Calculated properties

Calculations on TaLiF$_6$ (space group C2/m) with PET-MAD-S 1.6 (machine-learned potential) yield a formation energy of -3.50 eV atom⁻¹. Calculations on VNiGa (space group I4mm) with hybrid DFT (HSE06) yield a formation energy of -0.28 eV atom⁻¹. With RPA@r2SCAN, we obtain for BP (space group P$\bar{6}$m2) a formation energy of 0.96 eV atom⁻¹. Experimentally, BP (cubic, F-43m) has a formation enthalpy of -27.6 kcal/mol (298 K). With DFT (r2SCAN), we obtain for Li2TlBiBr6 (space group R-3) a formation energy of -1.34 eV atom⁻¹. With MACE-MPA-0 (machine-learned potential), we obtain for Co2AgSn4 (space group R-3m) a formation energy of -0.05 eV atom⁻¹. Calculations on PtPd2Ga (space group Fmmm) with DFT (PBEsol) yield a formation energy of -0.49 eV atom⁻¹. Calculations on BaBi2O6 (space group P-31m) with SevenNet-0 (machine-learned potential) yield a formation energy of -1.43 eV atom⁻¹. With DFT (r2SCAN), we obtain for Ga2PAs (space group P21/m) a formation energy of -0.32 eV atom⁻¹. With DFT (r2SCAN), we obtain for SrAlSiO4F (space group C2/c) a formation energy of -3.39 eV atom⁻¹. Calculations on SnSc$_4$O$_8$ (space group C2/m) with DFT (PBEsol) yield a formation energy of -3.11 eV atom⁻¹. Calculations on Al$_2$MgTe$_4$ (space group R$\bar{3}$m) with PBEsol+D3 yield a formation energy of -0.49 eV atom⁻¹. With DFT-LDA, we obtain for ordered SrZr$_{0.5}$Ti$_{0.5}$O$_3$ (space group C2/m) (remark: doubtful: it includes the strain energy of another functional's geometry) a formation energy of -3.64 eV atom⁻¹. Calculations on TaV$_2$Si$_2$ (space group P4/mbm) with DFT (PBEsol) yield a formation energy of -0.55 eV atom⁻¹. With DFT (r2SCAN), we obtain for Ba2La2O2Se3 (space group C2/m) a formation energy of -2.80 eV atom⁻¹. Calculations on ScHfAl (space group P4/nmm) with DFT (r2SCAN) yield a formation energy of -0.23 eV atom⁻¹. Calculations on RuMnTe4 (space group P2/m) with DFT-LDA (remark: doubtful: it includes the strain energy of another functional's geometry) yield a formation energy of -0.07 eV atom⁻¹. Calculations on HfPbO$_3$ (space group R3c) with DFT-LDA (remark: doubtful: it includes the strain energy of another functional's geometry) yield a formation energy of -2.92 eV atom⁻¹. Calculations on CaMg2Hg2 (space group I4/mmm) with hybrid DFT (HSE06) yield a formation energy of -0.35 eV atom⁻¹. With hybrid DFT (HSE06), we obtain for InCuAg$_2$ (space group P4/mmm) (remark: doubtful: it includes the strain energy of another functional's geometry) a formation energy of -0.02 eV atom⁻¹. Calculations on Al$_3$Ni$_4$Ge (space group Im$\bar{3}$m) with RPA@r2SCAN yield a formation energy of -0.48 eV atom⁻¹. With mBEEF, we obtain for AgLiAu$_6$ (space group Cmmm) a formation energy of -0.25 eV atom⁻¹. Calculations on Pt$_2$TaMg (space group P4/mmm) with DFT (r2SCAN) yield a formation energy of -0.80 eV atom⁻¹. Calculations on sodalite-type Mg$_4$P$_6$N$_{12}$S with hybrid DFT (HSE06) yield a formation energy of -0.94 eV atom⁻¹. Calculations on TaLaMg$_2$O$_6$ (space group P2$_1$/c) with MACE-MPA-0+D3(BJ) (machine-learned potential) yield a formation energy of -3.11 eV atom⁻¹. With DFT-LDA, we obtain for CdAu$_2$Sr (space group R$\bar{3}$m) a formation energy of -0.53 eV atom⁻¹. Calculations on InLiSe$_2$ (space group P$\bar{4}$m2) with PET-MAD-S 1.6 (machine-learned potential) yield a formation energy of -1.05 eV atom⁻¹. Calculations on TiTa$_4$VC$_6$ (space group P$\bar{3}$m1) with r2SCAN+D3(BJ)-ATM yield a formation energy of -0.79 eV atom⁻¹. With PET-OMAD-S (machine-learned potential), we obtain for SnCu$_2$BeTe$_4$ (space group I$\bar{4}$2m) a formation energy of -0.14 eV atom⁻¹. Calculations on HfAl$_2$N (space group Immm) with r2SCAN+D3(BJ) yield a formation energy of -0.63 eV atom⁻¹. With hybrid DFT (HSE06), we obtain for In$_2$S$_2$Se (space group Cc) a formation energy of -0.64 eV atom⁻¹. Calculations on Ta$_2$CB (space group P$\bar{6}$m2) with AM05 yield a formation energy of -0.28 eV atom⁻¹. With r2SCAN+rVV10, we obtain for AgCoTi$_4$ (space group P4/mmm) a formation energy of -0.17 eV atom⁻¹.